| Crystal | Space group | Case | Functional | Remark | Result |
|---|---|---|---|---|---|
| ZnPTe3 | C2/m | sheet, 2 layers | PBE+D3(BJ) | - | ionization energy 4.77 eV |
| MoGeSi | I4mm | - | optB88-vdW | doubtful: it includes the strain energy of another functional's geometry | ΔHf -0.07 eV/atom |
| PdSbTe | P213 | (001) surface, 6.6 Å film | optB86b-vdW | doubtful: the gap is so narrow that the bands may be crossed or inverted | calculated direct band gap 0.093 eV |
| GeS | - | sheet | DFT-HSE06 | - | ionization energy 5.38 eV |